PBEsol on r²SCAN+rVV10 geometries gives a freestanding (001)-oriented monoclinic Hf0.5Zr0.5O2 (P21/c) thin film with a thickness of 2 cation layers (Hf and Zr ordered in alternating planes, 2 × (O → 2 F) per face per 27 Å² surface cell) (remark: not checked against measurements; the bare film is only metastable) a substitution energy per O replaced with 2 F, relative to the clean slab, with HF as reactant and H2O as by-product (negative if exothermic) of -2.271 eV.